First-principles data

According to r2SCAN meta-GGA, MoSrF6 (No. 87) (uniaxial strain ε = +1% along [110]) has a unit-cell parameter a of 6.207 angstrom, a c lattice constant of 8.733 angstrom, a D_calc of 2.938 g/cm³, a mean nearest-neighbour (NN) spacing of 2.012 angstrom, a shortest Sr nearest-neighbour distance of 2.397 angstrom and a longest Sr bond length in the first coordination shell of 2.469 angstrom. According to DFT (PBEsol), Lu2MgGeO6 (No. 146) ((0001) biaxial strain, ε_∥ = +2.4%, ε_⊥ = 0) has a frequency of the lowest Γ-point optical mode (negative values denote imaginary frequencies) of 116.9 1/cm, a relative permittivity ε_r (electronic contribution, averaged over directions) of 4.231, a long-wavelength refractive index n_∞ averaged over polarisation directions of 2.057 and an optical anisotropy Δn (n_e − n_o) of -0.054. At the r²SCAN+rVV10 level, SnGeSi (No. 12) shows a volume of 25 Å^3/atom. At the r2SCAN meta-GGA level, AgCo2Ru (No. 156) shows a formation energy per atom of 0.3 eV per atom. At the HSE06 hybrid DFT level, GaSc2C (No. 160) shows a formation energy per atom of -0.6 eV per atom. At the MACE-MPA-0+D3(BJ) (machine-learned potential) level, H2InI3Br2 (No. 1) shows a volume of 34 Å^3/atom. At the DFT (PBEsol) level, Ir3Ni (No. 221) shows a volume of 13 Å^3/atom. According to optB88-vdW, Pt3Pd3Ag3InGa2 (Cmm2) (remark: doubtful: it includes the strain energy of another functional's geometry) has a formation energy per atom of -0.3 eV per atom.